Simulation summary

Task: estimate the DD-PBE0 on r2SCAN+rVV10 geometries result for rutile TiO2 ((100) film clamped to the lattice of RhO2, space group Pnn2) (remark: not checked against measurements).
Answer: calculated electronic band gap 3.2 eV